When WF6 adsorbed on a-SiO2 with a surface OH coverage of 4.1 per nm² (surface cell area 1.45 nm², p = 10 Pa) is calculated with transition-state theory on rev-vdW-DF2//r2SCAN+rVV10 (remark: not checked against measurements; one patch of a glass that a learned potential made; the slab has a lower form), the log10 of the equilibrium fractional coverage of the molecular (non-dissociated) precursor state at 250 °C, ignoring its reactions is -8.4.